DFT results

r2SCAN, against HSE06's band edges gives interstitial H in Zn2SnSiAs4 (I-4) an EC − ED of 0.60 eV, an acceptor ionisation energy (EA − EV) of 0.76 eV, a trap depth of the deepest defect level, relative to the nearest band edge of 0.60 eV and a formation energy of H_i⁺ at the VBM of 1.08 eV.

DFT-r2SCAN gives Mn20Co59 (I-4) a bulk elastic modulus of 181 GPa.

r2SCAN+rVV10 gives Mg8Hg23RhSe32 (P-42m) a maximum local magnetic moment of 1.61 μB, a μ_0M_s of 0.00 T and an energetic preference for ferromagnetism over the lowest-lying alternative ordering of -6 meV per magnetic atom.

r2SCAN+rVV10 gives KPb12MoS14 (1 3 0) (P1) (remark: may be polar) a specific surface energy of 0.41 J/m^2.

r2SCAN+rVV10 gives HgIn2Se2S2 (F-43m) an elastic shear modulus of 19 GPa and an E-modulus of 52 GPa.

DFT-PBEsol predicts that Sc3GeS2 (P6_322) has a magnetic moment per atom of 0.00 Bohr magnetons per atom.

r2SCAN+D4 gives the (0 1 1) facet of gallium telluride (GaTe) (Cmc2_1) (remark: perhaps lowered by a distortion) a specific surface energy of 0.38 J/m^2.

DFT-r2SCAN predicts that KSr2Ni2Ir4Ge2Si2As2 (I4/mmm) has a magnetic moment per atom of 0.00 Bohr magnetons per atom.

DFT-r2SCAN gives the (110) surface of ThPt12 (I4/mmm) (another cut) a specific surface energy of 1.68 J/m^2.

DFT-r2SCAN gives Cs3BiV2O8 (0001) (P-3m1) (remark: may be polar) a specific surface energy of 0.56 J/m^2.

DFT-r2SCAN predicts that RbAgIn2O4 (P-3m1) has a mean atomic volume of 15.2 Å³ per atom.

DFT-r2SCAN predicts that La2PS (R-3m) has a mean atomic volume of 26.8 Å³ per atom.

DFT-r2SCAN gives Mg7Sn9F48 (R-3) a mean atomic volume of 13.8 Å³ per atom.

DFT-r2SCAN gives LiBe2BO4 (2 1 0) (Pc) a specific surface energy of 1.09 J/m^2.

DFT-r2SCAN gives CuAl3PN5 (C2221) an elastic shear modulus of 125 GPa and an E-modulus of 315 GPa.

DFT-r2SCAN predicts that the (11-20) surface of BaPtAu4 (P-6m2) has a specific surface energy of 0.95 J/m^2.

DFT-r2SCAN gives FeNi6Si (P4/mmm) a calculated energy band gap of 0.00 eV.

DFT-r2SCAN predicts that SrGe2 (I41/amd) has a magnetic moment per atom of 0.00 Bohr magnetons per atom.

DFT-PBEsol gives Nb6O (C2/m) a bulk elastic modulus of 204 GPa.

r2SCAN+rVV10 gives the (0001) surface of CoSc2SbI2 (P3m1) (no spin) a specific surface energy of 0.12 J/m^2.

DFT-r2SCAN predicts that Li5Mo7N12 (C2/m) has a heat of formation of -0.74 eV atom⁻¹.

DFT-r2SCAN gives Tl2Ce2O7 (Fd-3m) a calculated density of 8.14 g/cm3 and a crystal binding energy relative to isolated atoms of 4.93 eV atom⁻¹.

DFT-HSE06 predicts that NaLi6Pb8Cl24 (C2) has a heat of formation of -1.42 eV atom⁻¹.

DFT-r2SCAN gives MoGeSi (P4/nmm) a calculated density of 7.26 g/cm3, a decomposition energy (negative if stable) of -6 meV/atom, a crystal binding energy relative to isolated atoms of 5.04 eV atom⁻¹ and a DOS at EF of 0.12 per eV per atom.

derived from HSE06, and from the study of doping limits (r2SCAN, against HSE06's band edges) predicts that LiAgZn4Al2O8 (P2_1) has a separation of the n-type and p-type Fermi-level pinning energies of 0.69 eV.

phonons at Γ and the response to a field (r2SCAN+D4) gives Lu6Y4Te15 (C2/m) (temperature: 300, carriers: electrons, doping: 19) a zero-frequency dielectric constant ε(0) given to AMSET of 14.4 and an effective PO phonon energy ħω_PO of 20 meV.

DFT-HSE06 predicts that the neutral V_O defect in Ga2Al4O9 (P-3c1) has a net moment change per monovacancy (ΔM_vac) of 0.00 μB.

DFT-r2SCAN gives GaOsO4 (C2/m) a heat of formation of -1.49 eV atom⁻¹.

DFT-r2SCAN gives Ni2GaSb (Cmcm) a bulk elastic modulus of 133 GPa.

r2SCAN+rVV10 gives Li2MgB4C4 (P2_1/m) a bulk elastic modulus of 159 GPa.

r2SCAN+U gives Cu2ZrO4 (I41/a) a magnetic moment per atom of 0.00 Bohr magnetons per atom.

the study of a defect (r2SCAN, against HSE06's band edges) predicts that the Ni_Cu defect in KCuS4 (C2/c) has a defect formation energy E_f (EF at midgap, most favorable chemical potentials) of 0.91 eV.